First-principles data

formula, space group, functional, formation energy from the elements [eV per atom]
NaAgSe, P4/nmm, revPBE, -0.67
NiCu2Be, P4/mmm, PBE, -0.09